Calculated properties

Rb2NaZn2H5C4O14 in P21/c by r2SCAN+rVV10 shifted to the HSE06 gap → refractive index at long wavelengths 1.59, electronic permittivity 2.54, refractive index at 589 nm 1.61, birefringence at long wavelengths 0.118, birefringence at 589 nm 0.123, Abbe number 70
tetragonal beryllium cadmium tin phosphide BeCdSn2P4 in I-4 by r²SCAN → field gradient Vzz (Be) 0.023 ×10²¹ V/m², field gradient's asymmetry (Be) 0.00, quadrupole coupling size (Be) 0.029 MHz, highest NQR line (Be) 0.014 MHz, field gradient Vzz (Cd) -2.07 ×10²¹ V/m², field gradient's asymmetry (Cd) 0.00
PaMn$_{2}$Tl$_{3}$S$_{6}$ in C2/m, no. 12 by r²SCAN → mean spins with what they induce (Mn) 5 μB
NiMg$_{4}$ in I4/m, no. 87 by r²SCAN → interband ε2 (0.5 eV) 101, interband ε2 (0.75 eV) 44, interband ε2 (1 eV) 45, interband ε2 (1.25 eV) 41, interband ε2 (1.5 eV) 27, interband ε2 (2 eV) 32
SrZnSbI in R-3m, 121Sb Mössbauer spectrum by r2SCAN+rVV10 → isomer shift against InSb (Sb) 1.36 mm/s, quadrupole coupling (Sb) 3.38 mm/s, field gradient Vzz (Sb) -7.70 ×10²¹ V/m², field gradient's asymmetry (Sb) 0.00
RuNbAs in F$\bar{4}$3m, no. 216 by r²SCAN → electrons per atom (filled shells, Nb 4d) 4.1, band centre from the valence band top (filled shells, Nb 4d) -2.33 eV, electrons per atom (filled shells, Ru 4d) 7.4, band centre from the valence band top (filled shells, Ru 4d) -2.59 eV, electrons per atom (filled shells, As 4s) 1.5, band centre from the valence band top (filled shells, As 4s) -11.70 eV
Bi$_{2}$La$_{7}$SbN$_{2}$ in I4/mmm, no. 139 by r2SCAN+rVV10 → states at the Fermi level 0.80 per eV per atom
C12H24N3O12Sm in R3 by r2SCAN+rVV10 → mean Bader charge (N) -1.31 e, mean Bader charge (H) 0.27 e, mean Bader charge (Sm) 2.32 e, mean Bader charge (C) 0.88 e, mean Bader charge (O) -1.29 e
VFeCoSi in F-43m by r²SCAN → states at the Fermi level per eV per atom of its element (V 3d) 0.57, states at the Fermi level per eV per atom of its element (Fe 3d) 0.27, states at the Fermi level per eV per atom of its element (Co 3d) 0.19, states at the Fermi level per eV per atom of its element (Si 3p) 0.066
EuAu3In3 in Pmmn by r²SCAN → states at Fermi level with spin-orbit coupling 0.51 per eV per atom
Cs3NaCr2O8 in P-3m1 by r2SCAN + spin-orbit coupling → valence spin splitting 0.00 meV, valence spin splitting coefficient α 0.00 eV Å, conduction spin splitting 0.00 meV, conduction spin splitting coefficient α 0.00 eV Å
Na2CaCoCl6 in R3 by r2SCAN+U shifted to the HSE06 gap → refractive index at long wavelengths 1.68, electronic permittivity 2.82, refractive index at 589 nm 1.70, birefringence at long wavelengths 0.001, birefringence at 589 nm 0.001, Abbe number 41